Computed values

Within PBEsol ΔSCF on r2SCAN+rVV10 geometries, a C atom (bonded to H and 2 C) of intact adsorbed acetylacetone (enol) on fluorinated hexagonal (wurtzite) ZnO(10-10) with a surface F density of 11.9 nm⁻² (coverage 0.75 per nm²) (remark: not checked against measurements; the surface is metastable, as it has a lower form; at best metastable, as a reacted form is lower; a bond of the surface opens) is found to have a ΔE_B(C 1s) relative to gas-phase acacH (C bonded to H and 2 C) of 0.92 eV. A C atom (in C9H24HfN3; bonded to 3 H and N; one of 3 alike) of the adsorbed product of the step O-H* + Hf(NEtMe)4 → O-Hf(NEtMe)3* + HNEtMe on hydroxylated monoclinic ZrO2(-111), with 4.5 bridging OH per nm² (coverage 0.75 per nm²) was studied in HSE06 ΔSCF on r2SCAN+rVV10 geometries (remark: not checked against measurements; the product may have lower forms), where its core-level C 1s binding-energy shift relative to C bonded to 3 H and N in gaseous Hf(NEtMe)4, a mean over 4 such atoms equals -0.51 eV. Within PBEsol ΔSCF on r2SCAN+rVV10 geometries, a C atom (in C11H24N3Zr; bonded to H, 2 C and Zr; one of 5 alike) of reacted ZrCp(NMe2)3 (turned into C11H24N3Zr (with H from the slab, on O)) on amorphous Al2O3 with 7.2 OH per nm² (coverage 0.45 per nm²) (remark: not checked against measurements; one small patch, and a learned potential made the glass; the surface is metastable, as it has a lower form; other products may be lower) is found to have a shift in C 1s binding energy relative to the C with H, 2 C and Zr neighbours in gaseous ZrCp(NMe2)3 of 0.48 eV. Within r2SCAN ΔSCF on r2SCAN+rVV10 geometries, a C atom (in C5HF6O2, which has no bond to the surface; bonded to O and 2 C; one of 2 alike) of reacted hexafluoroacetylacetone (enol) (split into C5HF6O2 (with no bond to the surface) and H (on N)) on (0001) face of beta-Si3N4 bearing 6.0 NH2 and 6.0 NH species per square nanometre (coverage 0.67 per nm²) (remark: not checked against measurements; other products may be lower; less sure, as electrons probably drifted into a level that the hole pulls down) is found to have a core-level C 1s binding-energy shift (relative to C bonded to O and 2 C in gaseous Hhfac, a mean over 2 such atoms) of -3.39 eV and a final-state (screening) part of the C 1s shift (relative to C bonded to O and 2 C in gaseous Hhfac, a mean over 2 such atoms) of -0.99 eV.